Calculated properties

hydroxylated α-Al2O3(0001) (15.3 bridging OH nm⁻²), reaction O-AlMeCl* + H2O2 → O-AlCl(OMe)* + H2O (oxidant's insertion; following O-H* + AlMe2Cl → O-AlMeCl* + CH4; the grafted Al is bonded to one O and two OH of the surface), 1.37 nm² cell / r2SCAN+rVV10 (remark: a structure isn't fully relaxed; charges from the smooth valence density) / net charge on the reacting Al atom from Bader analysis of the transition state: 2.48 e / net charge on the reacting C atom from Bader analysis of the transition state: -0.36 e / net charge on the reacting H atom from Bader analysis of the transition state: 0.67 e
pristine AlN(10-10), etch step *AlCl + HCl(g) → *AlCl-Cl + H (on 1 N), where Cl is shared with Al (HCl splitting its H-Cl bond; once the site has reacted with 1 HCl), 0.93 nm² cell / r2SCAN+rVV10 (remark: the molecule first splits at other atoms; the saddle covers only a later part of the step; charges from the smooth valence density) / AIM atomic charge of the reacting Al at the TS geometry: 2.40 e / AIM atomic charge of the reacting N at the TS geometry: -2.03 e / AIM atomic charge of the reacting Cl at the TS geometry: -0.84 e / AIM atomic charge of the reacting H at the TS geometry: 0.41 e